Computed values

crystal & symmetry & functional & cell volume per atom [Å^3/atom] \\
\hline
La1 Mg4 Sn2 & P42/mnm & r2SCAN & 25 \\